Calculated properties

Within MACE-MPA-0 (machine-learned potential), FeCo2Ge in P4/mmm (remark: doubtful: the cell and its end members may not have kept one structure) is found to have a mixing energy relative to Fe3Ge and Co3Ge in the Pm-3m structure of -57.86 meV/atom.